Calculated properties

| crystal | system | theory | remark | result |
|---|---|---|---|---|
| SiBCN glass (H atomic fraction 8%, model stoichiometry Si₂₈B₂₄N₅₄C₈H₁₀) | one He atom | r2SCAN+rVV10 | not checked against measurements; the glass is a bond-switching model | median activation energy of permeability for 5 model cells (peak of the lowest-barrier path across the glass, gas-phase reference) 0.26 eV; ZPE-corrected permeation barrier (highest point on the lowest-barrier path through the glass, relative to the free gas, median of 5 cells) 0.31 eV; diffusion energy barrier ΔE_diff (top of the easiest pathway through the glass, with the lowest-energy site as zero), median value for 5 cells 0.30 eV; E_diff incl. ZPE (top of easiest path through the glass vs. lowest site, median of 5 cells) 0.33 eV |
| amorphous HfO2 | one Ne atom | r2SCAN on r2SCAN+rVV10 geometries | not checked against measurements; a learned potential made the glass; in some cells the gas only turns or shifts at the saddle, or a lower path may be missing | median activation energy of permeability for 5 model cells (peak of the lowest-barrier path across the glass, gas-phase reference) 3.05 eV |
| hydrogenated a-Si containing 10 atomic percent hydrogen (represented by H₁₂Si₁₀₈) | one triplet O2 molecule, bottleneck of one cell, d(center–nearest atom) = 1.32 Å in the unperturbed host, guest–host d_min = 2.11 Å for O···H | r2SCAN+rVV10 | not checked against measurements; a learned potential made the glass; the search can miss sites where the gas takes an electron or reacts; for the intact gas, which may also react with the glass; the gas reacts beyond the saddle; another electronic state may be lower | Ea for permeation (highest transition state on the easiest route through the glass vs. the free gas) 1.21 eV; ETS − E_min for diffusion (TS: highest point of the easiest path through the glass, min: lowest-energy site) 1.25 eV; ZPE correction to the permeation barrier 0.03 eV |
| B- and P-doped silica glass with B:P:Si = 3:2:14 (simulated as Si₂₈B₆P₄O₇₅) | one HF molecule, bottleneck of one cell, d(center–nearest atom) = 2.22 Å in the unperturbed host, guest–host d_min = 2.35 Å for H···O | r2SCAN on r2SCAN+rVV10 geometries | not checked against measurements; the glass is a bond-switching model; for the intact gas, which may also react with the glass | Ea for permeation (highest transition state on the easiest route through the glass vs. the free gas) -0.01 eV; ETS − E_min for diffusion (TS: highest point of the easiest path through the glass, min: lowest-energy site) 0.54 eV |
| amorphous silicon oxycarbide with 9% C and no H (modelled as Si42C10O64) | one Xe atom, at one cell's bottleneck, in a ring of 10 Si, 1 C and 9 O atoms, centred 2 Å from the nearest atom of the undisturbed glass, closest contact Xe to O 2.75 Å | r2SCAN+rVV10 | not checked against measurements; the glass is a bond-switching model | Ea for permeation (highest transition state on the easiest route through the glass vs. the free gas) 2.05 eV; ETS − E_min for diffusion (TS: highest point of the easiest path through the glass, min: lowest-energy site) 2.47 eV; ZPE correction to the permeation barrier 0.01 eV |
| amorphous organosilicate dielectric (SiCOH) averaging 0.33 methyl groups per silicon atom (simulated as Si₃₀C₁₀O₅₅H₃₀) | one CH4 molecule, at the bottleneck of one simulation cell, centered 1.69 Å from the nearest atom of the unperturbed glass, shortest guest–host contact H···H 1.99 Å | rev-vdW-DF2 on r2SCAN+rVV10 geometries | not checked against measurements; the glass is a bond-switching model; a lower path may be missing | Ea for permeation (highest transition state on the easiest route through the glass vs. the free gas) 0.65 eV; ETS − E_min for diffusion (TS: highest point of the easiest path through the glass, min: lowest-energy site) 1.00 eV |
| low-density amorphous SiO₂ | one Cl2 molecule, at the migration bottleneck of one glass model, inside a ring with 9 Si and 9 O members, centred 2.3 Å from the nearest atom before gas insertion, tightest contact 2.68 Å from guest Cl to host O | PBE0-D3(BJ) on r2SCAN+rVV10 geometries | not checked against measurements; the glass is a bond-switching model | Ea for permeation (highest transition state on the easiest route through the glass vs. the free gas) 0.86 eV; ETS − E_min for diffusion (TS: highest point of the easiest path through the glass, min: lowest-energy site) 1.33 eV |
| Ta₂O₅ (amorphous) | one N2 molecule, at the migration bottleneck of one glass model, inside a ring with 5 Ta and 5 O members, centred 1.58 Å from the nearest atom before gas insertion, tightest contact 2.21 Å from guest N to host O | PBE0-D3(BJ) on r2SCAN+rVV10 geometries | not checked against measurements; a learned potential made the glass; bonds of the glass change | Ea for permeation (highest transition state on the easiest route through the glass vs. the free gas) 4.00 eV; ETS − E_min for diffusion (TS: highest point of the easiest path through the glass, min: lowest-energy site) 3.32 eV |
| porous low-k organosilicate glass (SiCOH) with two methyl groups per three Si atoms (simulated as Si₂₇C₁₈O₄₅H₅₄) | one CH4 molecule, at the bottleneck of one simulation cell, centered 2.79 Å from the nearest atom of the unperturbed glass, shortest guest–host contact H···H 2.40 Å | r2SCAN on r2SCAN+rVV10 geometries | not checked against measurements; the glass is a bond-switching model; what the saddle joins is unconfirmed; one of the path's saddles is unconfirmed, so the barrier may be too low; a lower path may be missing; the top is approximate, as no saddle converged | Ea for permeation (highest transition state on the easiest route through the glass vs. the free gas) 0.06 eV; ETS − E_min for diffusion (TS: highest point of the easiest path through the glass, min: lowest-energy site) 0.15 eV |
| hydrogenated amorphous silicon carbonitride (SiCN:H) with 21% H (modelled as Si46N32C26H28) | one Kr atom, at one cell's bottleneck, in a ring of 6 Si, 3 C and 3 N atoms, centred 1.18 Å from the nearest atom of the undisturbed glass, closest contact Kr to H 2.02 Å | r2SCAN+rVV10 | not checked against measurements; the glass is a bond-switching model | Ea for permeation (highest transition state on the easiest route through the glass vs. the free gas) 5.88 eV; ETS − E_min for diffusion (TS: highest point of the easiest path through the glass, min: lowest-energy site) 6.03 eV; ZPE correction to the permeation barrier 0.03 eV |
| SiOCN glass (H atomic fraction 11%, model stoichiometry Si₄₀O₄₀N₁₈C₁₀H₁₄) | one CO2 molecule, at one cell's bottleneck, in a ring of 8 Si, 1 C, 1 N and 6 O atoms, centred 1.93 Å from the nearest atom of the undisturbed glass, closest contact O to O 2.40 Å | r2SCAN+rVV10 | not checked against measurements; the glass is a bond-switching model; for the intact gas, which may also react with the glass | Ea for permeation (highest transition state on the easiest route through the glass vs. the free gas) 1.68 eV; ETS − E_min for diffusion (TS: highest point of the easiest path through the glass, min: lowest-energy site) 2.21 eV; ZPE correction to the permeation barrier 0.05 eV |
| CH₂-bridged OSG (SiCOH) with CH₂ at 25% of the bridging sites (modeled as Si₃₂C₁₆O₄₈H₃₂) | one HCl molecule, single-cell bottleneck in a ring containing 10 silicon, 3 carbon and 7 oxygen atoms, center-to-nearest-atom distance 1.3 Å in the pristine glass, closest approach 1.71 Å between H and O | rev-vdW-DF2 on r2SCAN+rVV10 geometries | not checked against measurements; the glass is a bond-switching model; the top is approximate, as no saddle converged | Ea for permeation (highest transition state on the easiest route through the glass vs. the free gas) 1.21 eV; ETS − E_min for diffusion (TS: highest point of the easiest path through the glass, min: lowest-energy site) 1.71 eV |